Calculated properties

Q: What does HSE06 (relaxed in HSE06) give for an extra H₂O molecule, whole or dissociated into two OH groups, in amorphous Ga-Zn oxide (Ga:Zn = 5:1) (Fermi level at E_C, referenced to water vapour) (remark: a learned potential made the glass; not checked against measurements, and a related check on crystals missed; without dispersion)?
A: The σ of the two-hydroxyl formation energy over sites adjacent to voids (charge 0) is 0.39 eV and the standard deviation over sites beside voids of the formation energy, charge 0, intact molecule is 0.41 eV.

Task: estimate the HSE06 (relaxed in HSE06) result for an interstitial O2 molecule in a-InGaZnO of composition In:Ga:Zn = 1:1:2 (Fermi energy at the conduction band edge, relative to gaseous O2) (remark: a learned potential made the glass; not checked against measurements, and a related check on crystals missed; without dispersion).
Answer: standard deviation of the defect formation energy over void-adjacent sites (q = -1) 0.49 eV